Q: What does r2SCAN give for PbSr3I8 [P-1]?
A: The calculated band gap is 3.36 eV.

Q: What does r2SCAN give for Ti3Se3S [P63/m]?
A: The calculated band gap is 0.00 eV.

Task: estimate the r2SCAN+rVV10 result for Pb3AuRb [I4mm].
Answer: calculated band gap 0.00 eV

Q: What does HSE06 give for Zn(C4H6N2)(HPO3) [P21/c]?
A: The calculated band gap is 5.71 eV.